Task: estimate the PBE+D3(BJ) result for the (110) face of chalcopyrite copper gallium selenide (4.0 Å thick film).
Answer: calculated energy gap 1.95 eV
Measurements on bulk CuGaSe2 (I-42d) find a band gap of 1.6 eV.